Formula	Symmetry	Case	measured	Theory	Remark	Theoretical electronic band gap [eV]
Ba1 In1 Li1 P2	No. 26	-	-	HSEsol	-	1.21
BaB<sub>2</sub>	P6<sub>3</sub>/mmc	-	-	r²SCAN	-	0.00
Fe5N	P-6m2	-	-	r²SCAN	-	0.00
Ba2InF7	Pnma	-	-	r²SCAN	-	5.78
PrY<sub>3</sub>H<sub>6</sub>	R-3m	-	-	r²SCANh	4f levels left out	0.00
Mg<sub>3</sub>Te<sub>2</sub>Se	Cc	-	-	HSE	-	3.20
kyanite (Al<sub>2</sub>SiO<sub>5</sub>)	-	-	band gap 9.4 eV (kyanite, 300 K, normal-incidence specular reflectance)	HSE	-	7.72
CoGaAl<sub>2</sub>	C2/m	without spin polarization	-	r²SCAN	-	0.00
ZnSb<sub>2</sub>Te<sub>4</sub>	Fd-3m	-	-	HSEsol	-	0.00
Fe<sub>6</sub>Al<sub>9</sub>Ge	P4mm	-	-	r²SCAN	-	0.00
Ge<sub>2</sub>ReO<sub>6</sub>	P-31m	-	-	r²SCANh	-	2.30
GeBN2Cl	P1	-	-	r²SCAN+rVV10	-	2.40
Lu<sub>2</sub>BeO<sub>4</sub>	I-42d	-	-	HSE	-	5.66
CoFeIn<sub>2</sub>O<sub>6</sub>	P3m1	-	-	r²SCAN+U	-	0.75
Sr<sub>2</sub>RuIO<sub>6</sub>	R-3	-	-	r²SCAN+rVV10	-	1.03
CaTiAs<sub>2</sub>	P4/nmm	-	-	r²SCAN	-	0.00
PbGeTe<sub>2</sub>	Fd-3m	-	-	HSE	-	0.85
Zr<sub>6</sub>SnSi<sub>2</sub>	P-6	-	-	r²SCAN	-	0.00
Sr<sub>3</sub>Sc<sub>2</sub>O<sub>6</sub>	Cmce	-	-	HSE	-	4.09
Fe<sub>4</sub>Ni<sub>2</sub>Pt	Cmmm	-	-	r²SCAN	-	0.00
FeRuO4	Cmmm	-	-	HSE	-	0.61
NaZnIn<sub>3</sub>Bi<sub>4</sub>	P-43m	-	-	r²SCAN+rVV10	-	0.00
VSe<sub>2</sub>	Pnnm	-	-	r²SCAN+D4	-	0.00
AcSbS<sub>3</sub>	P2<sub>1</sub>/c	-	-	r²SCAN+rVV10	-	2.20
Bi<sub>3</sub>GaTe<sub>6</sub>	C2/m	-	-	r²SCAN+rVV10	without spin-orbit coupling	0.69
Cu<sub>4</sub>MoO<sub>5</sub>	P2	without spin polarization	-	r²SCAN	-	0.53
SrSn<sub>2</sub>Se<sub>5</sub>	Pna2<sub>1</sub>	-	-	r²SCAN+rVV10	-	0.48
Y<sub>2</sub>PtP<sub>2</sub>S	P4/nmm	-	-	r²SCAN+rVV10	-	0.00
SrAgAuGe	I4/mmm	-	-	r²SCAN	-	0.00
Au<sub>2</sub>GeMoO<sub>6</sub>	C2/m	-	-	r²SCAN	-	0.73
GeTeSe4	P21/m	-	-	r²SCAN+rVV10	-	0.45
Zr3Co	Cmcm	-	-	r²SCAN	-	0.00